According to HSE06, one Cl atom replacing one O atom in amorphous Ga-Zn oxide (Ga:Zn atomic ratio 1:1) (n-type limit (E_F at the CBM), chemical potentials set by ½Cl2 and ½O2, original first shell of the O site: Ga at 1.79 Å, Zn at 1.90 and 1.95 Å) (remark: a learned potential made the glass; not checked against measurements; one site in one model; the ion has left its site, so it's more like an interstitial near a neutral vacancy) has a formation energy of the defect in the -1 charge state of 1.69 eV.
According to r²SCAN+rVV10, monoclinic ZrO2 of space group P21/c doped with Al (12.5% of cation sites) and Ti (6.25% of cation sites), compensated by vacancies on 3.12% of O sites (zero pressure, one Zr26Al4Ti2O62 SQS) has an effective coordination number of aluminum of 5.1, an average bond distance of Al to its bonded neighbors of 1.896 angstrom, an effective coordination number of zirconium of 6.4, an average bond distance of Zr to its bonded neighbors of 2.124 angstrom, an effective coordination number of titanium of 4.9 and an average bond distance of Ti to its bonded neighbors of 1.925 angstrom.
At the LAK on r²SCAN geometries level, an O atom (bonded to 1 Ga and 2 Zn; 3.14 Å from the defect) at an O vacancy holding one H (charge +1; as H on metal; the missing O was bonded to 2 Ga and 1 Zn; nearest metals Ga at 1.8 Å, Ga at 2.1 Å, Ga at 3.2 Å, Zn at 3.4 Å and Zn at 3.4 Å) in amorphous indium gallium zinc oxide with an atomic ratio of In:Ga:Zn = 1:1:2 (remark: such values missed their lab check; a learned potential made the glass; includes a lasting rearrangement of the glass) shows a ¹⁷O quadrupole coupling C_Q (eQV_zz/h) of 5.54 MHz.
At the r²SCAN+rVV10 level, the reaction Ru(tmm)(CO)3 → Ru(tmm)(CO)2* + CO (Ru(tmm)(CO)3 = tricarbonyl(trimethylenemethane)ruthenium) at a full inhibitor layer of aniline (bound by aniline → C6H6N* + H*; 1.4 per nm²), less one molecule per cell, on a-SiO2 in the dried state (surface concentration of free OH: 1.4/nm²) with Si sites that are strained and exposed (in-plane cell area 1.45 nm²) (remark: not checked against measurements; an unconfirmed saddle; one patch of a glass that a learned potential made; the slab has a lower form) shows a saddle-point energy relative to the isolated reactants of 1.14 eV, an energy barrier with respect to the adsorbed state of 1.81 eV and an increase in TS energy caused by the inhibitor, relative to the uninhibited surface, each at its best site of 0.00 eV.